Simulation summary

- Y₂LaSrSe₄ [P2/m, monoclinic]: r²SCAN+rVV10 La NQCC (absolute value) 7.67 MHz, frequency of the uppermost La NQR line 1.61 MHz
- CrZr3S8 [R-3m]: r²SCAN+rVV10 Zr NQCC (absolute value) 6.62 MHz, frequency of the uppermost Zr NQR line 1.98 MHz
- PuMnRbSe₃ [P2₁/m, monoclinic]: r²SCAN+rVV10 Mn NQCC (absolute value) 19.3 MHz, frequency of the uppermost Mn NQR line 5.36 MHz
- InNbZr₂ [P4/mmm, tetragonal]: r²SCAN Nb NQCC (absolute value) 64.8 MHz, frequency of the uppermost Nb NQR line 10.8 MHz, electric field gradient Vzz at In -8.00 ×10²¹ V/m², η of the EFG at In 0.00, In NQCC (absolute value) 149 MHz, frequency of the uppermost In NQR line 24.9 MHz